Compound  Symmetry  System  Method  Remark  Result
O6 Pb1 Sr1 Te1  P312  -  LDA  doubtful: it includes the strain energy of another functional's geometry  formation energy -1.85 eV per atom
PtSeO4  Cmcm  at 5 GPa  LDA  -  volume 10.8 Å³ per atom